At the r²SCAN level, ZrNbPt4 (C2/m) shows a DOS at EF with SOC of 0.32 per eV per atom and a cohesive energy Ec including the spin-orbit interaction of 6.32 eV/atom.